DFT results

HSE06 run on SrCu2O2 [I41/amd] finished: magnetic moment = 0.00 μB/atom
r²SCAN+U+rVV10 run on MnInBr3 [Pnma] finished: magnetic moment = 0.00 μB/atom
r²SCAN+U run on Magnéli phase V₅O₉ finished: magnetic moment = 0.50 μB/atom
r2SCAN run on GaNiSm [P-62m, No. 189] (remark: 4f moments left out) finished: magnetic moment = 0.00 μB/atom
r2SCAN run on chalcopyrite MgSiAs₂ finished: magnetic moment = 0.00 μB/atom
HSE06 run on TiMgLi₂O₄ [C2, No. 5] finished: magnetic moment = 0.00 μB/atom
HSE06 run on Zn2SiS4 [I-4] finished: magnetic moment = 0.00 μB/atom
r²SCAN+U run on kambaldaite (NaNi₄(CO₃)₃(OH)₃·3H₂O) finished: magnetic moment = 0.00 μB/atom
r2SCAN run on TlLa₃C [Pm-3m, No. 221] finished: magnetic moment = 0.00 μB/atom
r2SCAN run on AlSc₂B₂ [P-6m2, No. 187] finished: magnetic moment = 0.00 μB/atom
r2SCAN run on Heusler InAg₂Gd finished: magnetic moment = 0.00 μB/atom
r2SCAN run on Ir₃TmGe₇ [R-3c, No. 167] (remark: 4f moments left out) finished: magnetic moment = 0.00 μB/atom
r²SCANh run on BiAcO₃ [P2₁/c, No. 14] finished: magnetic moment = 0.00 μB/atom
r²SCANh run on BeAg₂GeSe₄ [I-4, No. 82] finished: magnetic moment = 0.00 μB/atom
r2SCAN run on HfScGe₄ [Amm2, No. 38] finished: magnetic moment = 0.00 μB/atom
r²SCAN+U run on SrFeSbO5 [C2/c] finished: magnetic moment = 0.00 μB/atom
HSE06 run on Y₂GeP [C2/m, No. 12] finished: magnetic moment = 0.00 μB/atom
r²SCAN+rVV10 run on In₂BaSb₄ [Pnma, No. 62] finished: magnetic moment = 0.00 μB/atom
r2SCAN run on PtAlGe [F-43m] finished: magnetic moment = 0.00 μB/atom
LDA run on CrHfSi [Pnma, No. 62] finished: magnetic moment = 0.00 μB/atom
r2SCAN run on Ta₂NiMg₂O₈ [C2/c, No. 15] (remark: the magnetic order is undecided) finished: magnetic moment = 0.15 μB/atom
rev-vdW-DF2 run on ZrSeS [P3m1, No. 156] finished: magnetic moment = 0.00 μB/atom
r²SCAN+rVV10 run on InCaP [P4/nmm, No. 129] finished: magnetic moment = 0.00 μB/atom
r2SCAN run on BeGa2O4 [R-3] finished: magnetic moment = 0.00 μB/atom
r2SCAN run on In₅Ba [P6/mmm, No. 191] finished: magnetic moment = 0.00 μB/atom
r2SCAN run on Pd₅Se [C2/m, No. 12] finished: magnetic moment = 0.00 μB/atom
r²SCAN+rVV10 run on MgZn3Te4 [I-42m] finished: magnetic moment = 0.00 μB/atom
r²SCAN+U run on SrCaCuP₂O₈ [Cm, No. 8] finished: magnetic moment = 0.00 μB/atom
r2SCAN run on Au4Si [I-42m] finished: magnetic moment = 0.00 μB/atom
r²SCAN+rVV10 run on PdAsSe [P213] finished: magnetic moment = 0.00 μB/atom
optB86b-vdW run on XeF₂N₂O₄ [P-1, No. 2] finished: magnetic moment = 0.00 μB/atom
r²SCAN+rVV10 run on GaLa₂N₃ [C2/c, No. 15] finished: magnetic moment = 0.00 μB/atom